{"formula": "InBSb2", "sg": "R3m", "xc": "GGA-PBE", "D(E) averaged from about 0.2 eV below to about 0.2 eV above E_F [states/eV per atom]": 0.202}